Calculated properties

| compound | symmetry | case | functional | result |
|---|---|---|---|---|
| monoclinic Mg2SnS3O | Cm, #8 | shear strain of +3.6% between the [001] and [010] directions | r2SCAN+D3(BJ) | calculated E_gap 0.7 eV |
| Au4Al3 | I4/mmm | - | r²SCAN | density of states N(E) averaged over approximately EF ± 0.2 eV 0.146 states/eV per atom |